With r²SCAN+D4, we obtain for Ga3InAs4 [#25] (biaxial ε∥ = +1%, (010) plane) a volume of 24.2 Å³/atom.
Calculations on SnCaP2O8 [#12] with DFT-r2SCAN yield a volume of 12.6 Å³/atom.
Calculations on Zn2AcPN4 [#121] with PET-MAD-S 1.6+D3(BJ) (machine-learned potential) yield a volume of 12.2 Å³/atom.
With DFT-HSE06, we obtain for Y3Ru2Ni [P4/mmm] a volume of 19.3 Å³/atom.